r2SCAN on HSE06 geometries run on sapphire (aluminum(III) oxide), Zr incorporated on the Al sublattice adjacent to Y incorporated on the Al sublattice (Zr(Al)–Y(Al)), charge -1, spin 1, about C1 symmetry, nucleus: O with 3 Al at 1.82 to 2.06 Å and 1 Y at 2.23 Å, 3.34 Å from the atom with the most spin finished: eQV_zz/h at the ¹⁷O nucleus = 3.14 MHz, Voronoi spin population of the atom = 0.042 electrons
PBEsol on HSE06 geometries run on HfO2 (hafnium(IV) oxide) (Pca21), N incorporated on the O sublattice adjacent to N incorporated on the O sublattice (N(O)–N(O)), charge +3, spin 1/2, on the O site with 3 Hf at a mean 2.10 Å and the O site with 4 Hf at a mean 2.18 Å, about C1 symmetry, nucleus: O with 4 Hf at 2.14 to 2.28 Å, 4.39 Å from the atom with the most spin (remark: the electron may be partly the host's own; the sign means little, as η is near 1) finished: eQV_zz/h at the ¹⁷O nucleus = -0.64 MHz